DFT results

Task: estimate the WC result for a (010)-oriented surface of Ba1 Pd2 Sb1 Sn1 in P2₁/m (9.3 Å thick).
Answer: WF 3.56 eV

Q: What does LDA give for a (101)-oriented surface of Rh5 Zn1 in P4/mmm (7.8 Å thick)?
A: The WF is 4.93 eV.

Task: estimate the PET-OMat-S (machine-learned potential) result for SnGe6S5Te2 in Imm2.
Answer: formation energy per atom -0.17 eV/atom

Q: What does BEEF-vdW give for the neutral Au vacancy (site 2 of 4) in Au5 Ba2 Ge3 in P4̄m2 (supercell size: 30 atoms, reference: pure elements) (remark: doubtful: it includes the strain energy of another functional's geometry)?
A: The defect formation enthalpy ΔH_f is 0.43 eV.

Q: What does PBEsol give for Ir incorporated on the Hf sublattice in CdI2-type HfS₂ (1/9 substitution)?
A: The total magnetic moment per cell is 0.999 Bohr magnetons and the max. atomic spin moment m_s is 0.318 Bohr magnetons.

Task: estimate the LDA result for a (110)-oriented surface of Al1 Mo1 Ni1 Ta1 in F4̄3m (10.8 Å thick).
Answer: DOS within ~0.2 eV of E_F 0.832 states/eV per atom

Task: estimate the PBEsol result for neutral antisite Se on the Te sublattice (next to 1 Ga and 5 In) in Ga1 In2 Se1 Te2 in I4mm (30-atom supercell).
Answer: DOS within ~0.4 eV of E_F 0.435 states/eV per atom

Task: estimate the r2SCAN+SOC result for In1 N1 Sc2 in P6₃/mmc (remark: doubtful: it includes the strain energy of another functional's geometry).
Answer: formation energy per atom -1.35 eV/atom